DFT-PBEsol gives FeB-type HfSi (Pnma) (+2% uniaxial strain along [100]) a density of states within about 0.2 eV of the Fermi level of 0.236 states/eV per atom, an energy relative to the unstrained cell of 3.697 meV/atom and a uniaxial stress, positive in tension of 3.573 GPa.
MACE-MPA-0 (machine-learned potential) gives Y6ZnInC2 (P4/mmm) a shear modulus (Hill average) of 50.79 GPa, a Young's modulus (Hill average) of 124.0 GPa, an elastic constant C11 of 141.8 GPa, an elastic constant C12 of 40.93 GPa, an elastic constant C13 of 39.80 GPa and an elastic constant C33 of 140.3 GPa.
PET-OMat-S (machine-learned potential) gives Cr2Nb2C3Si (P3m1) a shear modulus (Hill average) of 111.3 GPa, a Young's modulus (Hill average) of 283.7 GPa, an elastic constant C11 of 338.6 GPa, an elastic constant C12 of 127.2 GPa, an elastic constant C13 of 156.4 GPa and an elastic constant C33 of 328.2 GPa.
DFT-PBEsol gives gallium(III) phosphide (R-3m, #166) (biaxially strained by +2.4% in the (0001) plane) a strain normal to the (0001) plane of -0.730 %.
DFT-PBEsol gives Ge3Si3N8 (R3, #146) a volume of 10.5 Å³ per atom.
vdW-DF-cx gives MoCrN2 (Pmm2, #25) (biaxially strained by -1.5% in the (001) plane) a volume of 8.8 Å³ per atom.
AM05 gives Sn2LaNbO6 (C2/m) a mean electron mass of 0.39 electron masses.
DFT-PBE gives SnAlPtMn (F-43m, #216) an energy of formation of -0.02 eV per atom.